DFT results

[B3LYP-D4/C-PCM with 12 explicit outer waters] aqueous [Te(C6H5O7)(OH)4]⁻, octahedral, singlet, ligand bound by 1 alcohol O and 1 carboxyl O, protonated at carboxyl O; ligand, in any protonation state: citrate: mean bond length from Te to the ligand's alcohol O = 1.998 Å, mean bond length from Te to the ligand's carboxyl O = 2.063 Å, mean bond length from Te to hydroxide = 1.945 Å, number of hydrogen bonds donated to the outer waters = 3, number of hydrogen bonds accepted from the outer waters = 7